r²SCAN gives substitutional N on the O site in amorphous In-Zn-O (In:Zn = 1:5) (O site originally coordinated by four Zn atoms at 1.95, 1.96, 1.96 and 2.01 Å) (remark: a learned potential made the glass; not checked against measurements, and a related check on crystals missed; one site in one model) a reaction energy of filling the O vacancy (negative if favourable) (from ½N2, charge 0 when empty and -1 when filled, Fermi level at the conduction band minimum) of 0.43 eV and a reaction energy of filling the O vacancy (negative if favourable) (from ½N2, charge +2 when empty and -1 when filled, Fermi level at the conduction band minimum) of 1.52 eV. GGA-PBEsol gives cubic zinc-blende Al<sub>0.67</sub>Sc<sub>0.33</sub>N with 4.17% of the cations substituted by La (unstressed, disorder represented by a single Al<sub>30</sub>Sc<sub>16</sub>La<sub>2</sub>N<sub>48</sub> quasirandom cell) (remark: not checked against measurements) an energy relative to the wurtzite phase of 117.0 meV per formula unit. unimolecular rate theory on r2SCAN-D4//PBE0-D3(BJ) gives gaseous cyclo[C(CH2CH3)(SiI3)CHCHCHCH] (p = 10 Pa, p(N<sub>2</sub>) = 100 Pa) (remark: the same calculation in ωB97M-V missed its lab check on main-group rates; faster routes may be missing) a log10 of an upper bound on the total one-step unimolecular decomposition rate in s⁻¹ (100 °C) of -11.2, a log10 of an upper bound on the total one-step unimolecular decomposition rate in s⁻¹ (200 °C) of -4.4, a log10 of an upper bound on the total one-step unimolecular decomposition rate in s⁻¹ (300 °C) of 0.0, a log10 of an upper bound on the total one-step unimolecular decomposition rate in s⁻¹ (400 °C) of 3.0 and a temperature at which an upper bound on the total one-step unimolecular decomposition rate reaches 0.01 s⁻¹ of 250 °C. r2SCAN-D4//ωB97X-D3(BJ) gives the ligand-exchange pathway from RhF₆ + AlCl₃ to RhClF₅ + AlCl₂F in the gas phase (remark: not checked against measurements) a reaction enthalpy at 298 K of -53.3 kJ/mol. ωB97M-V//PBE0-D3(BJ) predicts that the gas-phase reaction AlBr2I → AlBr2 + I (remark: not checked against measurements) has a reaction enthalpy at 298 K of 321.6 kJ/mol. r2SCAN-D4//ωB97X-D3(BJ) predicts that the gas-phase dissociative electron attachment e⁻ + BiI2 → BiI + I⁻ (remark: not checked against measurements) has a thermochemical threshold energy at 0 K of -1.25 eV. scalar-relativistic r2SCAN predicts that an isolated pair of neutral Na and Si atoms (lowest electronic state found, relative to the separate atoms) (remark: not checked against measurements) has an interaction energy (0.35 Å apart) of 1023.9 eV, an interaction energy (0.4 Å apart) of 740.0 eV, an interaction energy (0.45 Å apart) of 557.5 eV, an interaction energy (0.5 Å apart) of 436.6 eV, an interaction energy (0.6 Å apart) of 273.5 eV and an interaction energy (0.7 Å apart) of 159.0 eV. GGA-PBEsol gives the Σ3 (110) twist grain boundary in bcc Mo (remark: the same calculation in r2SCAN missed its lab check) a grain boundary energy of 0.621 J/m². DD-RSH-CAM predicts that F<sub>i</sub> in Pb<sub>2</sub>ZrTiO<sub>6</sub> in R3m (remark: the guest may have taken a host atom's site) has a distance from the F atom to its nearest neighbour, Ti (charge +1) of 2.06 Å. r2SCAN+rVV10 on rev-vdW-DF2 geometries predicts that an ordered monolayer of the thiol C12H10S (R-SH → RS* + ½ H2, R = biphenyl-4-yl) on W(110) (clean surface) (areal density 3.54 nm⁻², 1-molecule supercell) (remark: not checked against measurements) has a reaction energy per molecule (from the uncoated surface and the gas, negative if favourable) of -3.38 eV and a work function of the uncoated surface of 5.01 eV. r²SCAN gives interstitial O in a stack of amorphous Al2O3 between Mo(110) electrodes with 6.2 more O per nm² (6.2 Å from the electrode's outer plane at interface 1, in the amorphous Al2O3, 8.9×10¹³ per cm²) (remark: one site in one model) a charge state at the electrode's Fermi level of -2 e, a number of Bader electrons that the electrode gains from the defect of -0.86, a Bader charge of the O atom of -1.72 e and a length of the O atom's shortest bond, to Al of 1.73 Å. RPBE predicts that a single Co adatom on Co(0001) with Ge in a quarter of its top layer (remark: the added element's arrangement is assumed) has a distance to the nearest Co atom (at its lowest site) of 2.29 Å, a height above the clean surface's outermost atom (at its lowest site) of 1.46 Å, a Bader charge (at its lowest site) of 0.09 e and a magnitude of its Hirshfeld spin moment (at its lowest site) of 2.15 μB.